First-principles data

Within DFT (r2SCAN), V2P5 (Pnma) is found to have a Fermi-level DOS projected onto V 3d orbitals (per eV per V atom) of 0.95 and a Fermi-level DOS projected onto P 3p orbitals (per eV per P atom) of 0.12.
Within DFT (r2SCAN), CaNi2RhB (P4/mmm) is found to have a Fermi-level DOS projected onto Ca 3d orbitals (per eV per Ca atom) of 0.019, a Fermi-level DOS projected onto Ni 3d orbitals (per eV per Ni atom) of 0.11, a Fermi-level DOS projected onto Rh 4d orbitals (per eV per Rh atom) of 0.074 and a Fermi-level DOS projected onto B 2p orbitals (per eV per B atom) of 0.084.
Within DFT (r2SCAN), orthorhombic Ca5Rh2Au2 (Cmce, #64) is found to have a Fermi-level DOS projected onto Ca 3d orbitals (per eV per Ca atom) of 0.26, a Fermi-level DOS projected onto Rh 4d orbitals (per eV per Rh atom) of 0.55 and a Fermi-level DOS projected onto Au 5d orbitals (per eV per Au atom) of 0.012.
Within DFT (r2SCAN), Ti2Ir2Au (P4/mbm) is found to have a Fermi-level DOS projected onto Ti 3d orbitals (per eV per Ti atom) of 0.76, a Fermi-level DOS projected onto Ir 5d orbitals (per eV per Ir atom) of 0.21 and a Fermi-level DOS projected onto Au 5d orbitals (per eV per Au atom) of 0.053.
monoclinic K2YHfS4 (P2/m, #10) was studied in DFT (r2SCAN), where its Fermi-level DOS projected onto Y 4d orbitals (per eV per Y atom) equals 0.56, its Fermi-level DOS projected onto Hf 5d orbitals (per eV per Hf atom) equals 1.28 and its Fermi-level DOS projected onto S 3p orbitals (per eV per S atom) equals 0.075.
Within r2SCAN+rVV10, monoclinic La6Bi3As2Te (C2/m, #12) is found to have a Fermi-level DOS projected onto La 5d orbitals (per eV per La atom) of 0.36, a Fermi-level DOS projected onto La 4f orbitals (per eV per La atom) of 0.047, a Fermi-level DOS projected onto Bi 6s orbitals (per eV per Bi atom) of 0.001, a Fermi-level DOS projected onto Bi 6p orbitals (per eV per Bi atom) of 0.072, a Fermi-level DOS projected onto As 4s orbitals (per eV per As atom) of 0.001 and a Fermi-level DOS projected onto As 4p orbitals (per eV per As atom) of 0.047.
La5PtSb2 (Pbam) was studied in r2SCAN+rVV10, where its Fermi-level DOS projected onto La 5d orbitals (per eV per La atom) equals 0.86, its Fermi-level DOS projected onto La 4f orbitals (per eV per La atom) equals 0.086, its Fermi-level DOS projected onto Pt 5d orbitals (per eV per Pt atom) equals 0.11, its Fermi-level DOS projected onto Sb 5s orbitals (per eV per Sb atom) equals 0.007 and its Fermi-level DOS projected onto Sb 5p orbitals (per eV per Sb atom) equals 0.096.
tetragonal SrLa5 (P4/mmm, #123) was studied in DFT (r2SCAN), where its Fermi-level DOS projected onto Sr 4d orbitals (per eV per Sr atom) equals 0.52, its Fermi-level DOS projected onto La 5d orbitals (per eV per La atom) equals 0.66 and its Fermi-level DOS projected onto La 4f orbitals (per eV per La atom) equals 0.076.